First-principles data

GGA-PBEsol predicts that complex of one Al atom on an Ir site and one Ir vacancy in cubic IrAl (Pm$\bar{3}$m, #221) (remark: the same calculation in r2SCAN missed its lab check on diffusion in compounds; pairs of vacancies form at almost no cost in this crystal) has a Q (formation plus migration), stoichiometric crystal at 300 °C of 6.75 eV.
GGA-PBEsol gives V_Rh-V_Si divacancy in orthorhombic rhodium silicide (RhSi) (Pnma, #62) (remark: the same calculation in r2SCAN missed its lab check on diffusion in compounds; a lower path may exist) a c-axis diffusion activation energy Q, E$_{f}$ + E$_{m}$, stoichiometric composition at 300 °C of 5.66 eV.
GGA-PBEsol gives a native Ir interstitial in orthorhombic iridium monosilicide (IrSi) (Pnma, #62) (remark: the same calculation in r2SCAN missed its lab check on diffusion in compounds; the perfect crystal would probably distort at 0 K; the crystal distorts easily, so it may depend on the cell; may not be converged with the cell's size) a Q$_{b}$ (formation plus migration), stoichiometric composition at 300 °C of 3.63 eV.
r²SCAN predicts that the Si vacancy on Ni/Si-terminated fluorite NiSi2(110) (ideal bulk termination) (remark: this method missed its lab check on pure metals' adatoms; which defect holds an off-stoichiometry is unsure; this ideal face wouldn't be stable in equilibrium) has an Arrhenius activation energy for diffusion (formation + migration) in direction [$\bar{1}$10], stoichiometric material at 300 °C of 2.43 eV and an E$_{f}$ + E$_{m}$, diffusion ⊥ [$\bar{1}$10], stoichiometric, 300 °C of 2.59 eV.
r²SCAN predicts that complex of one Rh atom on an Si site and one Si vacancy in orthorhombic Rh$_{2}$Si (Pnma, #62) (remark: this method missed its lab check on diffusion in compounds; a lower path may exist) has a c-axis diffusion activation energy Q, E$_{f}$ + E$_{m}$, stoichiometric composition at 300 °C of 5.60 eV.
RPBE gives V_Al-V_Ti divacancy in orthorhombic Al$_{2}$Ti (Cmmm, #65) (in the setting with a < b) (remark: the same calculation in r2SCAN missed its lab check on diffusion in compounds; a lower path may exist) a c-axis diffusion activation energy Q, E$_{f}$ + E$_{m}$, stoichiometric composition at 300 °C of 4.31 eV.
RPBE gives a missing Cu atom in orthorhombic Cu$_{3}$Al (Pmmn, #59) (in the setting with a < b) (remark: the same calculation in r2SCAN missed its lab check on diffusion in compounds) a c-axis diffusion activation energy Q, E$_{f}$ + E$_{m}$, stoichiometric composition at 300 °C of 1.62 eV.
RPBE gives the Ca-site vacancy at the Ca/Si-terminated surface of the CrB-type CaSi(001) slab (ideal bulk termination) (remark: the same calculation in r2SCAN missed its lab check on pure metals' adatoms; its lowest form is Si vacancy plus Si on Ca's site; may not be converged with the cell's size; this ideal face wouldn't be stable in equilibrium) an Arrhenius activation energy for diffusion (formation + migration) in direction [100], stoichiometric material at 300 °C of 2.37 eV.
RPBE gives a native Ni interstitial in orthorhombic Ni$_{5}$Al$_{3}$ (Cmmm, #65) (in the setting with a < b) (remark: the same calculation in r2SCAN missed its lab check on diffusion in compounds) a c-axis diffusion activation energy Q, E$_{f}$ + E$_{m}$, stoichiometric composition at 300 °C of 3.76 eV.